| Crystal | Symmetry | Case | Theory | Remark | Result |
|---|---|---|---|---|---|
| ferroelectric LiTaO3 | R3c | Sr on Ta's site, in the growth that favours it most, with chemical potentials relative to the elements of -6.01 eV for Sr and -8.51 eV for Ta | r2SCAN with HSE06 band edges + a polaron self-interaction correction | not converged with the cell's size; not checked against measurements | formation energy at the VBM for charge state -2 9.82 eV |
| rhombohedral AlLaO₃ | R3̄c | As interstitial (Asᵢ), atoms exchanged with reservoirs of the pure elements | HSE06 | a lower state may be missing; the guest may have taken a host atom's site; not converged with the cell's size; not checked against measurements | formation energy at the VBM for charge state -3 22.19 eV |